r²SCAN predicts that cubic Eu3TlO (space group Pm-3m) has a magnetic moment per atom of 0.00 Bohr magnetons per atom.